First-principles data

Within RPBE//r2SCAN+rVV10, the reaction SiH2(g) → SiH2* (addition to dangling bonds; the Si atom bridges the two sites) at two neighbouring atoms of a step's edge (bare Si and bare Si) on bilayer-stepped 4H-SiC(0001̄), otherwise H-saturated (in-plane supercell area 2.62 nm²) (remark: r2SCAN+rVV10 missed its lab check on barriers; a spin crossing wasn't calculated; the saddle may be that of another motion) is found to have an activation energy from the adsorbed state of 0.02 eV and an E_a,rev of 1.58 eV.

Within optB88-vdW//rev-vdW-DF2, the reaction CHNH* → CNH* + H* on Co(0001) (remark: the same calculation in rev-vdW-DF2 missed its lab check) is found to have a transition-state energy relative to the adsorbed reactant of 0.80 eV.

Within optB88-vdW//rev-vdW-DF2, the reaction Ni(CH3CH(CH2)CH3)(tmeda)Cl* → Ni(CH3C(CH2)CH3)(tmeda)Cl* + H* on Al/Ni-terminated NiAl(110) (tmeda: tetramethylethylenediamine) (remark: the same calculation in rev-vdW-DF2 missed its lab check) is found to have a transition-state energy relative to the adsorbed reactant of 1.35 eV.

The etch reaction CoCl2(s) + 2 Hacac(g) → Co(acac)2(g) + 2 HCl(g) of CoCl₂ (bulk) [R-3m] was studied in HSE06-D3(BJ)//r2SCAN+rVV10 (remark: only r2SCAN+rVV10 has a lab check's verdict; another spin state is close in energy), where its overall reaction energy per removed atom equals 1.90 eV.

Within optB88-vdW//rev-vdW-DF2, the elementary step Mo(CH₂CHCH₂)(CH₂CHCH)* + * → Mo(CH₂CHCH₂)* + CH₂CHCH* on Mo(110) (remark: the same calculation in rev-vdW-DF2 missed its lab check; the barrier may be too low, as DFT didn't follow the whole path) is found to have a transition-state energy relative to the adsorbed reactant of 0.90 eV.

The reaction [C5HF6O2]* + Ru(tmm)(CO)3 → [C5HF6O2]Ru(tmm)(CO)2* + CO (Ru(tmm)(CO)3 = tricarbonyl(trimethylenemethane)ruthenium) at a full inhibitor layer of hexafluoroacetylacetone (enol) (bound by Hhfac + NH2* → C5HO2F6* + NH3; 1.7 per nm²) on amorphous Si₃N₄ surface with 4.3 NH₂ nm⁻² and 4.3 NH nm⁻² (at a gas pressure of 10 Pa, in a 1.16 nm² simulation cell) was studied in transition-state theory on rev-vdW-DF2//r2SCAN+rVV10 (remark: not checked against measurements; its edge-sharing tetrahedra may be unusually reactive; one patch of a glass that a learned potential made; the slab has a lower form; with estimated vibrations), where its Arrhenius activation energy of the surface reaction starting from the adsorbed state at 250 °C equals 2.19 eV, its log10 of the rate constant from the adsorbed state in s⁻¹ at 250 °C equals -7.6, its log10 of the reverse rate constant in s⁻¹ at 250 °C equals 8.8 and its log10 of the reactive sticking coefficient at 250 °C equals -22.1.

gas-phase abstraction from GeH₄ by atomic chlorine to form GeH₃ and HCl was studied in collision theory for hard spheres 5 Å across (remark: not checked against measurements; no saddle was found, and the real rate may be far lower), where its log10 of an upper limit on the rate constant (cm³ molecule⁻¹ s⁻¹) at 100 °C in the high-pressure limit equals -9.3, its log10 of an upper limit on the rate constant (cm³ molecule⁻¹ s⁻¹) at 200 °C in the high-pressure limit equals -9.3, its log10 of an upper limit on the rate constant (cm³ molecule⁻¹ s⁻¹) at 300 °C in the high-pressure limit equals -9.3 and its log10 of an upper limit on the rate constant (cm³ molecule⁻¹ s⁻¹) at 400 °C in the high-pressure limit equals -9.2.

Within rev-vdW-DF2, CH₃CH₂C(ads) → CH₃CHC(ads) + H(ads) on hexagonal MoSi₂(101̄1) (Si termination) (remark: this method missed its lab check) is found to have a transition-state energy relative to the adsorbed reactant of 0.34 eV.

gaseous RuCpH (name: (cyclopentadienyl)hydridoruthenium) was studied in ωB97M-V//ωB97X-D3(BJ) (remark: not checked against measurements), where its ionization energy without geometry relaxation equals 7.38 eV, its adiabatic ionization energy (AIE) equals 7.11 eV and its vertical electron affinity EA_v equals 0.30 eV.

A Ga atom (bonded to 4 O at 1.84 to 1.91 Å) (the lower in coupling of 2 such) in amorphous mixed oxide of indium, gallium and zinc in the atomic proportions 1:3:6 (defect-free, melt-quenched sample 3) was studied in r2SCAN with semicore states (remark: such values missed their lab check; a learned potential made the glass), where its ⁷¹Ga quadrupole coupling constant (C_Q) equals -4.9 MHz.

W(NtBu)2(NMe2)2 adsorbed on α-cristobalite SiO2(101) with 2.4 OSiMe3 and 2.4 OH per nm² (coverage 0.61 per nm², intact) was studied in ωB97M-V//r2SCAN+rVV10 (remark: not checked against measurements; one of several forms of this termination), where its ΔE_ads (negative means binding) equals -0.99 eV.

Within optB88-vdW//r2SCAN+rVV10, the reaction Hf(NMe2)4 → C8H23HfN4* + H* (by C-H scission; Hf(NMe2)4 = tetrakis(dimethylamido)hafnium) at a full inhibitor layer of methanesulfonic acid (bound by MeSO3H → CH3SO3* + ½ H2; 5.4 per nm²) on Cu (111), bare (in-plane cell area 1.48 nm²) (remark: not checked against measurements; an inhibitor lifts off the surface, over an unknown barrier; an unconfirmed saddle; includes a rearrangement of the surface; the inhibitors move aside, over an unknown barrier; the reference layer relaxed to a lower form) is found to have a saddle-point energy relative to the isolated reactants of 0.06 eV and an activation barrier from the adsorbed state of 0.88 eV.

Within LAK + defect scattering theory, substitutional S on the Al site (S_Al) in scandium trialuminide [Pm3̄m] (remark: not checked against measurements) is found to have a residual resistivity per atomic percent in the dilute limit of 18.4 μΩ cm per at.%.

Within RPBE//rev-vdW-DF2, the reaction H2* + O* → OH* + H* on Ru(10-15) is found to have a barrier height from the separately adsorbed reactants of 1.00 eV.

Within HSE06 on r2SCAN geometries, an O atom (bonded to 3 Ga; 3.10 Å from the defect) at interstitial H (charge -1; as a hydroxyl; nearest metals Ga at 2.4 Å, Ga at 2.4 Å, Ga at 2.8 Å, Ga at 3.2 Å and Ga at 3.4 Å) in amorphous-phase Ga₂O₃ (remark: such values missed their lab check; a learned potential made the glass; metals trap two of the electrons, and in HSE06 such forms are almost never as stable as charge +1; includes a lasting rearrangement of the glass) is found to have a ¹⁷O NMR quadrupolar coupling parameter C_Q of 4.38 MHz.

Within PBEsol ΔSCF on HSE06 geometries, a Si atom (bonded to 4 O at 1.60 to 1.63 Å; 7.9 Å into the amorphous SiO2 from the interface) in a stack of SiO₂ on (001) silicon (model 4) (remark: atoms' shifts narrowly missed their lab check; one small model of the interface; the frozen core made Si's shifts 12% too large in test molecules; includes this model's interface dipole) is found to have an E_B − ⟨E_B⟩ for Si 2p (average taken inside the Si layer) of 3.85 eV, an initial-state shift ΔE_B of the Si 2p level relative to its mean in the interior of the silicon of 1.38 eV and a total minus initial-state Si 2p core-level shift (both relative to the mean line inside the Si) of 2.47 eV.